Relaxed structures from a DFT study of these cases:
- an N vacancy with added H near the interface of Al2SiO5 on GaN(0001)
- an N vacancy near the interface of Al2SiO5 on GaN(0001)

They can include metastable forms and reference structures, such as a clean host or a free molecule. Learned potentials proposed many of the starting structures, and made any amorphous part.

A periodic cell (Al30Ga75H5N74O76Si15), relaxed in r2SCAN:
275
Lattice="11.4785 0 0 -0.4415 11.47 0 0.5053 -0.5656 23.5528" pbc="T T T"
N 3.567 0.931 0.021
N 7.218 8.603 0.035
N 0.977 10.144 0.032
N 0.447 1.676 0.062
N 2.671 3.975 0.069
N 8.046 5.56 0.086
N 10.265 7.852 0.059
N 9.361 10.876 0.071
Ga 8.441 0.729 0.5
Ga 5.364 1.498 0.493
Ga 3.611 7.534 0.528
Ga 10.664 3.022 0.638
Ga 7.546 3.74 0.554
Ga 4.477 4.527 0.581
Ga 1.389 5.305 0.613
Ga 9.856 6.005 0.601
Ga 6.668 6.83 0.626
Ga 0.571 8.334 0.647
Ga 5.83 9.832 0.554
Ga 2.8 10.561 0.582
Ga 2.225 2.205 0.68
Ga 8.915 9.084 0.718
Ga -0.352 11.386 0.708
N 8.453 0.693 2.477
N 5.38 1.451 2.47
N 7.575 3.745 2.516
N 4.486 4.504 2.546
N 3.595 7.558 2.523
N 5.831 9.883 2.514
N 2.74 10.62 2.542
N 2.272 2.2 2.602
N 10.667 2.989 2.584
N 1.405 5.299 2.568
N 9.806 6.042 2.561
N 6.697 6.813 2.581
N 0.544 8.332 2.578
N 8.927 9.104 2.633
N -0.368 11.385 2.621
Ga 6.697 0.188 3.157
Ga 3.624 0.93 3.179
Ga 0.506 1.707 3.236
Ga 8.891 2.474 3.172
Ga 5.809 3.237 3.158
Ga 2.728 4.005 3.189
Ga 11.125 4.773 3.211
Ga 8.026 5.531 3.177
Ga 4.923 6.289 3.176
Ga 1.864 7.062 3.228
Ga 10.256 7.819 3.222
Ga 7.136 8.596 3.2
Ga 4.065 9.336 3.155
Ga 0.979 10.117 3.213
Ga 9.332 10.902 3.219
N 6.706 0.183 5.117
N 3.614 0.933 5.134
N 8.904 2.47 5.129
N 5.811 3.242 5.115
N 2.724 3.994 5.145
N 8.029 5.53 5.135
N 4.925 6.285 5.137
N 4.065 9.341 5.112
N 0.517 1.7 5.179
N 11.129 4.763 5.157
N 1.852 7.061 5.177
N 10.25 7.833 5.169
N 7.137 8.598 5.152
N 0.958 10.121 5.152
N 9.348 10.898 5.163
Ga 5.382 1.461 5.746
Ga 11.559 -0.082 5.82
Ga 8.464 0.694 5.788
Ga 2.288 2.214 5.789
Ga 10.67 2.981 5.788
Ga 7.576 3.743 5.762
Ga 4.482 4.506 5.788
Ga 1.417 5.269 5.806
Ga 9.801 6.039 5.767
Ga 6.688 6.803 5.762
Ga 3.627 7.57 5.792
Ga 0.54 8.347 5.815
Ga 8.906 9.106 5.781
Ga 5.81 9.872 5.781
Ga 2.735 10.601 5.752
N 8.476 0.692 7.74
N 5.376 1.471 7.688
N 10.682 2.98 7.736
N 7.575 3.74 7.718
N 9.812 6.045 7.707
N 6.679 6.805 7.714
N 3.63 7.569 7.741
N 8.908 9.107 7.732
N 5.804 9.882 7.741
N 2.728 10.576 7.684
N 11.559 -0.085 7.785
N 2.29 2.196 7.753
N 4.463 4.5 7.751
N 1.425 5.261 7.757
N 0.556 8.365 7.77
Ga 6.692 0.212 8.341
Ga 3.621 0.892 8.268
Ga 8.033 5.544 8.295
Ga 10.255 7.837 8.331
Ga 7.135 8.591 8.349
Ga 0.525 1.708 8.421
Ga 8.918 2.48 8.364
Ga 5.798 3.243 8.367
Ga 11.129 4.764 8.357
Ga 4.918 6.278 8.395
Ga 1.873 7.055 8.38
Ga 4.043 9.342 8.415
Ga 0.996 10.157 8.441
Ga 9.342 10.878 8.412
Ga 2.713 3.962 8.457
H 3.684 0.539 9.802
N 8.057 5.575 10.22
N 6.682 0.251 10.274
N 8.906 2.502 10.322
N 5.792 3.275 10.326
N 11.13 4.776 10.309
N 1.875 7.076 10.314
N 10.294 7.849 10.257
N 7.128 8.586 10.294
N 0.485 1.723 10.358
N 2.675 3.975 10.437
N 4.909 6.263 10.356
N 4.051 9.335 10.387
N 9.311 10.868 10.392
N 1.018 10.238 10.474
Ga 7.586 3.828 10.848
Ga 9.817 6.083 10.836
Ga 6.692 6.791 10.868
Ga 0.562 8.368 10.893
Ga 5.837 9.896 10.895
Ga 11.492 -0.023 11.043
Ga 8.45 0.717 10.962
Ga 10.651 3.024 10.974
Ga 4.444 4.501 11.029
Ga 1.391 5.33 10.966
Ga 8.905 9.035 10.988
Ga 5.521 1.525 11.093
Ga 3.609 7.524 11.117
Ga 2.81 10.575 11.237
Ga 2.044 2.382 11.488
O 3.727 1.311 11.728
H 9.053 8.671 12.465
O 6.052 10.399 12.596
O 7.713 3.899 12.697
O 9.802 5.821 12.691
O 6.827 6.426 12.654
O 0.873 8.245 12.683
O 8.525 1.077 12.838
O 11.134 0.315 12.923
O 5.864 1.844 12.931
O 10.913 3.192 12.916
O 4.177 4.017 12.898
O 1.139 5.428 12.878
O 3.554 6.967 12.874
O 3.308 10.129 12.946
Al 0.537 1.841 13.479
Al 4.181 2.068 13.455
Al 7.45 2.341 13.489
Al 11.053 4.871 13.516
Al 8.221 5.512 13.492
Al 2.203 6.504 13.837
Al 9.586 0.094 13.894
O 8.169 10.031 14.015
Si 6.476 10.061 14.078
Si 0.558 8.765 14.155
Al 6.291 7.024 14.251
O 3.346 0.848 14.369
Si 4.314 4.623 14.438
Si 2.83 10.721 14.353
O 1.292 10.161 14.498
O 8.057 7.021 14.636
O 5.891 8.643 14.566
O 10.517 8.691 14.569
O 8.89 4.538 14.819
O 5.554 5.537 14.797
Al 8.835 8.575 14.88
O 1.263 7.514 15.021
O 0.807 1.833 15.148
O 4.251 3.094 15.081
O 2.966 5.34 15.102
O 6.549 -0.306 15.167
O 7.458 2.371 15.174
O 11.224 5.332 15.289
O 9.832 0.639 15.488
O 3.575 10.355 15.822
Si 9.801 4.828 16.06
Al 0.135 6.836 16.379
O 8.595 9.194 16.438
Al 1.143 1.022 16.579
Si 6.85 2.429 16.605
Al 5.243 11.065 16.647
Al 3.882 2.379 16.713
O 5.476 1.495 16.805
O 10.098 3.486 16.942
O 0.82 10.753 16.935
Al 9.538 1.197 17.037
Al 2.728 5.012 16.992
O 9.673 6.193 16.963
O 1.66 3.57 17.113
O 2.816 1.078 17.209
O 6.681 3.883 17.222
O 11.209 8.261 17.306
O 1.466 6.241 17.393
Al 2.69 10.716 17.367
O 7.877 1.583 17.604
O 4.059 3.887 17.666
O 3.886 6.612 17.675
O 6.693 6.797 17.713
Al 11.629 3.314 17.846
O 6.55 10.129 17.773
O 11.295 1.432 17.921
Si 0.44 9.508 17.933
Si 8.154 9.672 17.855
O 2.066 9.11 18.137
O 9.417 -0.329 18.241
Al 8.408 6.745 18.221
O 4.243 10.845 18.199
Al 2.424 7.371 18.419
Si 5.304 6.908 18.508
Al 5.597 4.098 18.572
O 8.438 8.433 18.86
Al 5.441 10.072 19.224
O 11.283 10.196 19.217
Al 10.782 0.14 19.288
O 11.284 4.142 19.347
O 8.77 5.334 19.285
O 4.949 8.319 19.253
Al 7.533 1.728 19.433
O 9.137 2.578 19.546
O 5.373 5.588 19.529
O 6.176 2.806 19.615
Si 9.684 4.134 19.755
O 7.107 0.064 19.967
O 2.056 6.993 20.018
O 10.66 0.908 20.921
O 5.339 10.023 21.079
O 1.727 -0.353 21.3
O 1.391 2.571 21.288
O 2.31 4.731 21.261
O 9.378 7.284 21.299
O 6.334 7.492 21.331
O 2.91 9.065 21.347
O 8.031 9.841 21.348
O 7.613 1.957 21.366
O 4.579 2.603 21.404
O 10.025 3.872 21.381
Si 6.203 2.93 21.532
Al 0.425 4.244 21.498
O 6.664 4.471 21.484
Al 5.639 5.875 21.5
O 0.305 6.057 21.467
Si 2.378 6.362 21.465
O 4.022 6.685 21.48
Al 4.582 8.439 21.528
O 0.206 8.67 21.451
Si 6.749 10.793 21.486
Al 9.396 2.16 21.552
Al 7.915 8.121 21.689
Al 0.811 1.004 21.769
Al 3.021 3.215 21.777
Si 1.501 9.607 21.81
Si 10.863 7.33 21.859
H 4.024 0.369 22.553
H 8.52 5.002 22.619
H 9.865 10.232 22.605
N 7.162 -0.342 23.253
N 9.439 1.937 23.438
N 6.284 2.7 23.422
N 2.296 6.528 23.353
N 11.673 4.179 23.483
N 5.451 5.721 23.517
N 4.609 8.739 23.486

A periodic cell (Al30Ga75H5N74O76Si15, charge -1, net moment 1 μB), relaxed in r2SCAN:
275
Lattice="11.4785 0 0 -0.4415 11.47 0 0.5053 -0.5656 23.5528" pbc="T T T"
N 3.581 0.937 0.015
N 0.46 1.677 0.046
N 7.232 8.619 0.033
N 0.992 10.15 0.025
N 2.688 3.979 0.073
N 8.068 5.567 0.064
N 10.277 7.86 0.052
N 9.374 10.884 0.062
Ga 8.453 0.738 0.496
Ga 5.378 1.508 0.489
Ga 7.564 3.748 0.542
Ga 3.633 7.547 0.538
Ga 10.676 3.02 0.636
Ga 4.502 4.534 0.572
Ga 1.407 5.312 0.62
Ga 9.868 6.019 0.605
Ga 6.69 6.84 0.622
Ga 0.579 8.346 0.648
Ga 5.843 9.845 0.561
Ga 2.814 10.568 0.585
Ga 2.237 2.206 0.678
Ga 8.93 9.095 0.717
Ga -0.339 11.39 0.704
N 8.464 0.702 2.472
N 5.389 1.46 2.466
N 7.587 3.757 2.504
N 4.505 4.518 2.535
N 3.61 7.576 2.526
N 5.841 9.893 2.522
N 2.751 10.631 2.543
N 2.281 2.21 2.601
N 10.673 3 2.575
N 1.414 5.318 2.565
N 9.816 6.056 2.559
N 6.715 6.824 2.575
N 0.555 8.349 2.577
N 8.94 9.113 2.631
N -0.355 11.387 2.616
Ga 6.708 0.2 3.163
Ga 3.636 0.939 3.183
Ga 0.506 1.714 3.223
Ga 8.896 2.483 3.169
Ga 5.824 3.245 3.153
Ga 2.742 4.025 3.17
Ga 11.132 4.785 3.207
Ga 8.038 5.539 3.182
Ga 4.94 6.304 3.174
Ga 1.877 7.082 3.23
Ga 10.269 7.83 3.231
Ga 7.15 8.606 3.207
Ga 4.074 9.354 3.176
Ga 0.997 10.13 3.23
Ga 9.342 10.91 3.222
N 6.711 0.193 5.125
N 3.614 0.953 5.144
N 8.903 2.478 5.123
N 5.82 3.245 5.11
N 2.734 4.033 5.119
N 8.04 5.534 5.139
N 4.94 6.306 5.131
N 4.067 9.367 5.14
N 0.501 1.709 5.159
N 11.132 4.778 5.15
N 1.864 7.09 5.173
N 10.267 7.844 5.176
N 7.153 8.605 5.157
N 0.984 10.14 5.176
N 9.358 10.902 5.165
Ga 2.268 2.256 5.724
Ga 11.567 -0.076 5.828
Ga 8.475 0.701 5.793
Ga 5.387 1.47 5.758
Ga 10.663 2.997 5.774
Ga 7.578 3.748 5.775
Ga 4.503 4.522 5.769
Ga 1.418 5.302 5.784
Ga 9.807 6.055 5.782
Ga 6.703 6.811 5.772
Ga 3.639 7.585 5.804
Ga 0.552 8.366 5.839
Ga 8.922 9.112 5.799
Ga 5.826 9.877 5.795
Ga 2.749 10.63 5.811
N 8.486 0.693 7.741
N 5.356 1.463 7.72
N 2.221 2.289 7.66
N 10.659 3.003 7.724
N 7.563 3.732 7.732
N 4.494 4.511 7.723
N 1.414 5.318 7.732
N 9.817 6.058 7.726
N 6.699 6.8 7.721
N 5.829 9.871 7.747
N 11.57 -0.084 7.794
N 3.646 7.585 7.75
N 0.575 8.394 7.793
N 8.936 9.104 7.751
N 2.755 10.649 7.799
Ga 3.554 1.017 8.21
Ga 8.04 5.529 8.316
Ga 6.704 0.199 8.358
Ga 0.484 1.721 8.358
Ga 8.909 2.48 8.374
Ga 5.789 3.228 8.413
Ga 2.727 4.045 8.355
Ga 11.137 4.778 8.353
Ga 4.939 6.283 8.403
Ga 1.889 7.089 8.399
Ga 10.285 7.843 8.379
Ga 7.165 8.579 8.361
Ga 9.35 10.877 8.432
Ga 4.079 9.347 8.464
Ga 1.01 10.171 8.528
H 3.186 1.378 9.825
N 8.068 5.501 10.243
N 6.761 0.177 10.266
N 0.453 1.707 10.33
N 8.927 2.483 10.336
N 2.719 4.051 10.332
N 11.162 4.759 10.308
N 1.917 7.074 10.335
N 10.353 7.815 10.318
N 7.204 8.521 10.303
N 5.741 3.116 10.359
N 4.952 6.208 10.359
N 4.148 9.243 10.409
N 9.346 10.85 10.415
N 1.096 10.23 10.542
Ga 2.188 2.301 10.822
Ga 7.532 3.74 10.855
Ga 9.827 6.041 10.854
Ga 6.725 6.742 10.879
Ga 5.927 9.833 10.89
Ga 8.462 0.702 10.968
Ga 10.66 3.019 10.974
Ga 4.5 4.448 11.04
Ga 1.415 5.337 10.96
Ga 0.642 8.379 10.964
Ga 8.957 9.008 11.012
Ga 11.536 -0.078 11.051
Ga 5.308 1.173 11.123
Ga 3.673 7.49 11.131
Ga 3.118 10.648 11.348
H 9.034 8.662 12.502
O 6.032 10.393 12.595
O 2.259 2.043 12.657
O 7.601 3.832 12.707
O 9.801 5.683 12.708
O 6.836 6.39 12.672
O 8.403 1.089 12.848
O 0.965 8.145 12.79
O 11.118 0.355 12.915
O 5.544 1.826 12.908
O 11.114 3.147 12.881
O 4.13 4.103 12.909
O 1.181 5.439 12.868
O 3.59 6.966 12.894
O 3.372 9.965 13.077
Al 7.184 2.272 13.442
Al 0.646 1.763 13.482
Al 11.137 4.822 13.493
Al 8.196 5.433 13.497
Al 3.896 2.183 13.575
Al 2.141 6.658 13.782
Al 9.539 0.165 13.891
O 8.135 10.094 14.03
Si 6.441 10.08 14.089
Si 0.54 8.801 14.208
Al 6.317 7.014 14.265
Si 4.239 4.727 14.43
Si 2.887 10.653 14.425
O 3.491 0.761 14.495
O 10.479 8.835 14.505
O 1.293 10.199 14.494
O 8.096 7.017 14.626
O 5.934 8.636 14.583
O 5.53 5.558 14.832
Al 8.807 8.614 14.849
O 8.768 4.481 14.871
O 7.229 2.366 15.123
O 4.04 3.201 15.123
O 2.928 5.488 15.108
O 1.165 7.533 15.109
O 6.455 -0.305 15.176
O 0.859 1.759 15.155
O 11.201 5.243 15.276
O 9.807 0.717 15.483
O 3.54 10.251 15.928
Si 9.767 4.757 16.03
Al 0.093 6.761 16.442
O 8.597 9.207 16.427
Al 1.054 0.83 16.539
Si 6.691 2.435 16.582
Al 5.594 -0.367 16.666
O 5.305 1.538 16.824
Al 3.62 2.44 16.77
O 10.105 3.365 16.854
O 0.751 10.601 16.921
Al 9.49 1.364 17.005
O 1.778 3.526 17.005
Al 2.775 5.071 16.966
O 9.694 6.117 16.957
O 6.625 3.896 17.212
O 2.69 0.999 17.262
O 1.455 6.194 17.436
O 11.154 8.157 17.416
Al 2.643 10.665 17.445
O 7.775 1.595 17.543
Al 11.711 3.247 17.714
O 4.025 3.924 17.737
O 3.881 6.638 17.688
O 6.7 6.797 17.716
Si 8.129 9.704 17.834
O 6.517 10.142 17.765
O 11.311 1.398 17.877
Si 0.377 9.432 17.998
O 9.363 -0.282 18.224
Al 8.421 6.748 18.218
O 2.012 9.077 18.231
O 4.202 10.861 18.26
Si 5.314 6.923 18.514
Al 2.403 7.343 18.455
Al 5.579 4.108 18.584
O 8.424 8.451 18.834
Al 10.74 0.158 19.25
O 11.303 4.121 19.161
Al 5.437 10.087 19.23
O 11.213 10.191 19.235
O 8.806 5.319 19.265
O 4.961 8.328 19.267
Al 7.535 1.736 19.391
O 9.159 2.554 19.437
O 5.383 5.607 19.539
O 6.193 2.829 19.624
Si 9.745 4.101 19.658
O 7.091 0.088 19.966
O 2.057 6.974 20.056
O 10.673 0.914 20.896
O 5.35 10.034 21.086
O 1.739 -0.36 21.283
O 7.658 1.99 21.333
O 1.409 2.577 21.288
O 10.105 3.825 21.285
O 2.321 4.737 21.296
O 9.383 7.315 21.285
O 6.351 7.509 21.333
O 2.929 9.064 21.346
O 8.041 9.867 21.335
O 4.601 2.623 21.398
O 0.234 8.652 21.441
Al 9.428 2.152 21.537
Si 6.231 2.946 21.509
O 6.691 4.489 21.484
Al 5.668 5.888 21.502
O 0.26 6.027 21.453
Si 2.423 6.363 21.493
O 4.052 6.692 21.488
Al 4.604 8.449 21.529
Si 6.755 10.813 21.481
Al 0.45 4.244 21.558
Al 0.824 1.001 21.748
Al 7.927 8.15 21.687
Al 3.041 3.215 21.783
Si 10.867 7.325 21.849
Si 1.518 9.603 21.804
H 4.038 0.371 22.547
H 8.535 5.016 22.597
H 9.879 10.24 22.596
N 7.174 -0.327 23.246
N 9.458 1.945 23.422
N 6.305 2.706 23.403
N 2.309 6.537 23.355
N 11.685 4.182 23.497
N 5.47 5.732 23.515
N 4.625 8.748 23.486

A periodic cell (Al30Ga75H5N74O76Si15, charge -2), relaxed in r2SCAN:
275
Lattice="11.4785 0 0 -0.4415 11.47 0 0.5053 -0.5656 23.5528" pbc="T T T"
N 3.576 0.937 0.011
N 0.453 1.678 0.041
N 7.223 8.616 0.035
N 0.986 10.15 0.022
N 2.683 3.981 0.067
N 8.056 5.567 0.066
N 10.273 7.862 0.051
N 9.367 10.885 0.064
Ga 8.448 0.742 0.504
Ga 5.37 1.51 0.497
Ga 7.554 3.747 0.545
Ga 3.627 7.55 0.539
Ga 10.67 3.023 0.631
Ga 4.493 4.534 0.578
Ga 1.401 5.312 0.616
Ga 9.86 6.016 0.6
Ga 6.678 6.839 0.628
Ga 5.835 9.842 0.571
Ga 2.808 10.568 0.587
Ga 2.231 2.207 0.673
Ga 0.576 8.346 0.651
Ga 8.921 9.094 0.716
Ga -0.345 11.39 0.702
N 8.444 0.701 2.472
N 5.373 1.458 2.465
N 7.57 3.751 2.502
N 4.493 4.515 2.537
N 9.801 6.048 2.549
N 3.6 7.577 2.522
N 5.824 9.893 2.526
N 2.738 10.628 2.537
N 2.271 2.207 2.588
N 10.66 2.998 2.564
N 1.404 5.312 2.556
N 6.699 6.822 2.577
N 0.543 8.345 2.575
N 8.922 9.108 2.622
N -0.368 11.384 2.609
Ga 6.686 0.2 3.183
Ga 3.62 0.935 3.192
Ga 0.498 1.714 3.22
Ga 8.884 2.482 3.172
Ga 5.806 3.237 3.17
Ga 2.73 4.016 3.18
Ga 11.12 4.78 3.206
Ga 8.021 5.534 3.184
Ga 4.922 6.303 3.185
Ga 1.868 7.074 3.229
Ga 10.25 7.825 3.223
Ga 7.133 8.606 3.216
Ga 4.054 9.356 3.194
Ga 0.987 10.129 3.238
Ga 9.326 10.906 3.216
N 6.677 0.195 5.134
N 3.591 0.944 5.129
N 0.489 1.709 5.139
N 8.886 2.474 5.113
N 5.795 3.231 5.117
N 2.72 4.017 5.115
N 11.116 4.771 5.139
N 8.015 5.524 5.131
N 4.915 6.306 5.134
N 4.037 9.373 5.146
N 9.325 10.896 5.142
N 1.855 7.074 5.158
N 10.234 7.831 5.153
N 7.125 8.604 5.158
N 0.964 10.133 5.17
Ga 11.536 -0.073 5.806
Ga 8.45 0.697 5.793
Ga 5.332 1.46 5.815
Ga 2.262 2.233 5.763
Ga 10.652 2.986 5.779
Ga 7.555 3.734 5.781
Ga 4.481 4.517 5.784
Ga 1.407 5.285 5.789
Ga 9.787 6.041 5.779
Ga 6.681 6.805 5.777
Ga 3.616 7.594 5.825
Ga 0.527 8.342 5.811
Ga 8.902 9.108 5.799
Ga 5.793 9.877 5.817
Ga 2.723 10.651 5.865
N 11.511 -0.074 7.73
N 8.46 0.691 7.721
N 2.205 2.268 7.665
N 10.641 2.989 7.713
N 7.542 3.716 7.723
N 4.477 4.513 7.724
N 1.402 5.295 7.721
N 9.789 6.03 7.709
N 6.678 6.792 7.714
N 0.531 8.327 7.726
N 8.91 9.094 7.738
N 5.29 1.448 7.75
N 3.622 7.602 7.767
N 5.79 9.869 7.76
N 2.7 10.664 7.816
Ga 11.125 4.758 8.349
Ga 8.013 5.512 8.314
Ga 6.673 0.215 8.353
Ga 0.478 1.702 8.366
Ga 8.896 2.469 8.38
Ga 5.762 3.208 8.415
Ga 2.708 4.008 8.373
Ga 4.911 6.287 8.41
Ga 1.86 7.07 8.395
Ga 10.253 7.816 8.375
Ga 7.135 8.577 8.358
Ga 9.325 10.875 8.435
Ga 4.011 9.39 8.51
Ga 0.915 10.125 8.454
Ga 3.479 1.018 8.556
N 6.78 0.207 10.243
N 8.036 5.485 10.234
N 0.478 1.665 10.321
N 8.939 2.485 10.333
N 2.723 3.967 10.323
N 11.161 4.727 10.294
N 1.895 7.026 10.324
N 10.265 7.726 10.301
N 7.179 8.513 10.289
N 0.701 10.027 10.295
N 5.766 3.152 10.359
N 4.926 6.233 10.357
N 9.28 10.849 10.402
N 4.115 9.323 10.469
Ga 2.4 2.006 10.684
Ga 9.802 5.976 10.84
Ga 7.544 3.733 10.863
Ga 1.442 5.255 10.938
Ga 6.705 6.741 10.879
Ga 0.564 8.302 10.914
Ga 5.942 9.866 10.866
Ga 11.517 -0.121 10.993
Ga 8.459 0.705 10.976
Ga 10.712 2.971 10.957
Ga 4.469 4.452 11.015
Ga 8.941 9.001 10.993
Ga 5.348 1.242 11.105
Ga 3.634 7.531 11.121
Ga 3.381 10.801 11.623
H 2.371 -0.105 11.773
H 9.036 8.697 12.496
O 2.341 2.155 12.622
O 6.241 10.383 12.562
O 7.656 3.853 12.715
O 9.83 5.667 12.706
O 6.87 6.411 12.676
O 0.985 8.169 12.753
O 11.175 0.351 12.888
O 8.464 1.12 12.859
O 5.615 1.899 12.936
O 11.144 3.133 12.868
O 4.194 4.167 12.901
O 1.205 5.437 12.852
O 3.6 6.998 12.882
O 3.715 9.944 13.278
Al 0.751 1.766 13.403
Al 3.937 2.216 13.547
Al 7.248 2.298 13.461
Al 11.174 4.803 13.47
Al 8.231 5.45 13.493
Al 2.155 6.661 13.751
Al 9.623 0.2 13.88
Si 6.512 10.108 14.092
O 8.211 10.144 14.09
Si 0.605 8.83 14.177
Al 6.379 7.049 14.268
Si 4.286 4.77 14.418
O 3.551 0.795 14.513
O 10.552 8.905 14.524
O 1.43 10.181 14.48
Si 3.011 10.672 14.487
O 8.167 7.049 14.608
O 6.023 8.668 14.612
Al 8.875 8.648 14.846
O 8.744 4.521 14.909
O 5.562 5.613 14.851
O 0.925 1.762 15.095
O 7.331 2.363 15.15
O 4.095 3.238 15.11
O 2.957 5.505 15.097
O 1.192 7.537 15.078
O 6.492 -0.282 15.178
O 11.207 5.258 15.26
O 9.886 0.737 15.488
Si 9.783 4.789 16.03
O 3.606 10.303 16.015
Al 0.122 6.79 16.41
Al 1.089 0.875 16.505
O 8.637 9.16 16.458
Si 6.739 2.451 16.585
Al 5.645 -0.352 16.68
Al 3.686 2.444 16.723
O 5.354 1.556 16.819
O 10.114 3.4 16.874
Al 2.778 5.077 16.934
O 0.8 10.646 16.913
Al 9.519 1.398 16.985
O 1.757 3.566 16.993
O 9.73 6.146 16.968
O 6.649 3.908 17.221
O 2.718 1.052 17.273
O 1.476 6.221 17.418
O 11.204 8.189 17.398
Al 2.686 10.729 17.494
O 7.81 1.608 17.563
Al 0.24 3.277 17.733
O 4.033 3.932 17.716
O 3.902 6.663 17.689
O 6.721 6.816 17.73
Si 8.16 9.706 17.843
O 6.545 10.148 17.772
O 11.33 1.427 17.874
Si 0.419 9.469 17.975
O 9.387 -0.279 18.223
Al 8.445 6.774 18.212
O 2.049 9.113 18.239
O 4.245 10.924 18.316
Al 2.418 7.366 18.44
Si 5.328 6.937 18.516
Al 5.58 4.112 18.576
O 8.44 8.466 18.867
Al 10.765 0.178 19.23
O 11.316 4.127 19.203
Al 5.468 10.101 19.243
O 11.251 10.219 19.218
O 8.82 5.34 19.265
O 4.981 8.342 19.281
Al 7.543 1.742 19.398
O 9.161 2.573 19.469
O 5.389 5.612 19.537
O 6.196 2.833 19.624
Si 9.746 4.121 19.674
O 7.123 0.087 19.982
O 2.062 6.985 20.041
O 10.678 0.924 20.889
O 5.361 10.042 21.1
O 1.744 -0.353 21.287
O 7.652 1.996 21.342
O 1.41 2.58 21.285
O 10.096 3.848 21.304
O 2.321 4.742 21.284
O 9.383 7.307 21.294
O 6.35 7.507 21.337
O 2.928 9.07 21.345
O 4.596 2.627 21.394
O 0.228 8.663 21.438
O 8.049 9.864 21.36
Al 9.426 2.164 21.53
Si 6.226 2.949 21.509
Al 0.45 4.25 21.54
O 6.686 4.492 21.486
Al 5.66 5.889 21.498
O 0.279 6.044 21.454
Si 2.413 6.37 21.482
O 4.045 6.697 21.484
Al 4.605 8.453 21.521
Si 6.767 10.814 21.498
Al 0.822 1.006 21.745
Al 7.926 8.145 21.689
Al 3.039 3.221 21.778
Si 1.516 9.608 21.803
Si 10.869 7.332 21.851
H 4.036 0.367 22.543
H 8.519 5.014 22.599
H 9.863 10.245 22.598
N 7.173 -0.324 23.259
N 9.452 1.947 23.419
N 6.296 2.707 23.404
N 2.305 6.54 23.352
N 11.681 4.185 23.486
N 5.461 5.732 23.514
N 4.62 8.75 23.483
